First-principles data

Within r2SCAN+rVV10, Y₆Si₂Te₃Se (C2/m) is found to have an elastic constant (C11) of 156 GPa, an elastic constant (C12) of 23.6 GPa, an elastic constant (C13) of 29.4 GPa, an elastic constant (C22) of 127 GPa, an elastic constant (C23) of 60.1 GPa and an elastic constant (C33) of 120 GPa.

Within r2SCAN+rVV10 shifted to the HSE06 gap, Na₂Sn(OH)₆ (disodium tin hexahydroxide) (R3̄) is found to have a refractive index at long wavelengths of 1.58, an electronic permittivity of 2.49, a refractive index at 589 nm of 1.59, a birefringence at long wavelengths of 0.005, a birefringence at 589 nm of 0.011 and a Abbe number of 55. Experiment gives it a refractive index of 1.582 (at 589 nm, greatest principal value).

Within r²SCAN, Ba₃YHf₂O₉ (P3̄m1) is found to have a states at the Fermi level per eV per atom of its element (Ba 5d) of 0.034, a states at the Fermi level per eV per atom of its element (Y 4d) of 0.013, a states at the Fermi level per eV per atom of its element (Hf 5d) of 0.006 and a states at the Fermi level per eV per atom of its element (O 2p) of 0.63.

C₃H₁₀Br₃NSn (P2₁) was studied in r2SCAN+rVV10, where its field gradient Vzz (N) equals -1.27 ×10²¹ V/m², its field gradient's asymmetry (N) equals 0.06, its quadrupole coupling size (N) equals 0.628 MHz, its highest NQR line (N) equals 0.481 MHz, its field gradient Vzz (Sn) equals -12.7 ×10²¹ V/m² and its field gradient's asymmetry (Sn) equals 0.12.

Within r²SCAN, Zr5SiBi3 (P63/mcm) is found to have a resistivity times mean free path along worst axis of 43.6 ×10⁻¹⁶ Ω m².

Ca₂YMgSe₄ (P2/m) was studied in r²SCAN, where its width of hyperbolic range equals 0.00 eV and its mean interband ε2 from 800 to 2500 nm equals 1.2.

Within r2SCAN+rVV10, MgSb₄Te₇ (P3̄m1) is found to have a shear modulus of 19.9 GPa, a Young's modulus of 49.7 GPa, a Poisson ratio of 0.25, a density of 6.11 g/cm³, a hydrostatic bulk modulus of 30.5 GPa and a universal anisotropy index of 1.1.

Cs₃RbAg₂As₂ (Pm) was studied in r2SCAN+rVV10 shifted to the HSE06 gap, where its refractive index at long wavelengths equals 2.58, its electronic permittivity equals 6.65, its refractive index at 589 nm equals 3.21, its birefringence at long wavelengths equals 0.337, its birefringence at 589 nm equals 0.855 and its onset of direct absorption at 1 per μm equals 1.87 eV.